{"compound": "HfZn8(110)", "space_group": "I4/mmm, No. 139", "system": "11.7 Å thin film", "method": "r²SCAN", "electronic DOS in a window of about ±0.2 eV centered on the Fermi energy [states/eV per atom]": 0.370}
{"compound": "InZnZr2", "space_group": "P4/mmm, No. 123", "method": "MS-PBEl", "electronic DOS in a window of about ±0.2 eV centered on the Fermi energy [states/eV per atom]": 0.892, "average electron speed at the Fermi level [10⁵ m/s]": 2.792}
{"compound": "NbMo", "space_group": "P4/nmm", "system": "(100) surface, 6.8 Å film", "method": "HSEsol", "electronic DOS in a window of about ±0.2 eV centered on the Fermi energy [states/eV per atom]": 0.819}
{"compound": "Co2Fe3(110)", "space_group": "P4/mmm, No. 123", "system": "7.9 Å thin film", "method": "r²SCAN", "electronic DOS in a window of about ±0.2 eV centered on the Fermi energy [states/eV per atom]": 0.514, "spin polarization near EF [%]": -50.88, "highest spin magnetic moment among all atomic sites [μ_B]": 3.144}
{"compound": "Cu2V", "system": "(101) slab, roughly 10 Å in thickness, corresponding to a {331} face of the cubic parent", "method": "HSE", "electronic DOS in a window of about ±0.2 eV centered on the Fermi energy [states/eV per atom]": 0.565}
{"compound": "NbW", "system": "(111) film, about 7 Å thick", "method": "GGA-PBEsol", "electronic DOS in a window of about ±0.2 eV centered on the Fermi energy [states/eV per atom]": 1.088}
{"compound": "Al3MnSi2Y3(10-10)", "space_group": "P-62m, No. 189", "system": "5.9 Å thin film", "method": "HSE03", "remark": "not the ground state", "electronic DOS in a window of about ±0.2 eV centered on the Fermi energy [states/eV per atom]": 0.313, "spin polarization near EF [%]": -41.94, "highest spin magnetic moment among all atomic sites [μ_B]": 3.918}
{"compound": "In3Ir2Mg3Rh", "space_group": "P-62m, No. 189", "method": "HSE", "electronic DOS in a window of about ±0.2 eV centered on the Fermi energy [states/eV per atom]": 0.300}
{"compound": "RhTi2W", "space_group": "P4/mmm, No. 123", "method": "MVS", "electronic DOS in a window of about ±0.2 eV centered on the Fermi energy [states/eV per atom]": 0.558, "average electron speed at the Fermi level [10⁵ m/s]": 4.426}
{"compound": "CaCoGa4(001)", "space_group": "Pmma, No. 51", "system": "13.5 Å thin film", "method": "GGA-PBEsol", "electronic DOS in a window of about ±0.2 eV centered on the Fermi energy [states/eV per atom]": 0.490}
{"compound": "Ca2CdPt2", "system": "(010) slab, with a thickness of about 9 Å", "method": "mBEEF", "electronic DOS in a window of about ±0.2 eV centered on the Fermi energy [states/eV per atom]": 0.383}
{"compound": "MnNiSn(110)", "space_group": "F-43m, No. 216", "system": "10.2 Å thin film", "method": "r2SCAN+rVV10", "electronic DOS in a window of about ±0.2 eV centered on the Fermi energy [states/eV per atom]": 0.462, "highest spin magnetic moment among all atomic sites [μ_B]": 4.124}
{"compound": "In5NiPd6(001)", "space_group": "Immm, No. 71", "system": "19.4 Å thin film", "method": "DFT-LDA", "electronic DOS in a window of about ±0.2 eV centered on the Fermi energy [states/eV per atom]": 0.482}
{"compound": "Ru4GeSi3", "space_group": "P4/mmm", "method": "r²SCAN", "electronic DOS in a window of about ±0.2 eV centered on the Fermi energy [states/eV per atom]": 0.162}
{"compound": "CuSr2", "space_group": "I4/mmm, No. 139", "method": "HISS", "electronic DOS in a window of about ±0.2 eV centered on the Fermi energy [states/eV per atom]": 0.888, "average electron speed at the Fermi level [10⁵ m/s]": 4.432}
{"compound": "Mo2Ta3W(110)", "space_group": "P4/mmm, No. 123", "system": "6.8 Å thin film", "method": "HSE", "electronic DOS in a window of about ±0.2 eV centered on the Fermi energy [states/eV per atom]": 0.811}
{"compound": "Mg5In2Sn2", "space_group": "C2/m", "system": "(001) surface, 6.2 Å film", "method": "r²SCAN", "remark": "doubtful", "electronic DOS in a window of about ±0.2 eV centered on the Fermi energy [states/eV per atom]": 0.409}
{"compound": "SrPdZnSn2", "space_group": "P4/nmm", "system": "(100) surface, 4.5 Å film", "method": "r²SCAN", "electronic DOS in a window of about ±0.2 eV centered on the Fermi energy [states/eV per atom]": 0.532}
{"compound": "Fe2CoPt2Ni", "space_group": "P4mm", "method": "GGA-PBEsol", "electronic DOS in a window of about ±0.2 eV centered on the Fermi energy [states/eV per atom]": 1.008, "spin polarization near EF [%]": -64.06, "G_VRH [GPa]": 110.2, "polycrystalline Young's modulus (Hill) [GPa]": 285.0, "single-crystal elastic constant C11 [GPa]": 440.9, "single-crystal elastic constant C12 [GPa]": 93.75}
{"compound": "MoTa", "space_group": "C2/m, No. 12", "method": "r2SCAN+SOC", "electronic DOS in a window of about ±0.2 eV centered on the Fermi energy [states/eV per atom]": 0.628}
{"compound": "Fe8Sn", "space_group": "I4/mmm", "system": "(101) surface, 12.9 Å film", "method": "r²SCAN", "electronic DOS in a window of about ±0.2 eV centered on the Fermi energy [states/eV per atom]": 0.741, "spin polarization near EF [%]": -52.58, "highest spin magnetic moment among all atomic sites [μ_B]": 3.098}
{"compound": "Sr5Si4", "space_group": "C2/m", "method": "HISS", "electronic DOS in a window of about ±0.2 eV centered on the Fermi energy [states/eV per atom]": 0.237}
{"compound": "Ir4Ti4Zr5(110)", "space_group": "I4/m, No. 87", "system": "7.5 Å thin film", "method": "HSE", "electronic DOS in a window of about ±0.2 eV centered on the Fermi energy [states/eV per atom]": 0.597}
{"compound": "La4AuBr5", "space_group": "C2/m", "system": "(010) surface, 8.1 Å film", "method": "HSEsol", "electronic DOS in a window of about ±0.2 eV centered on the Fermi energy [states/eV per atom]": 0.450}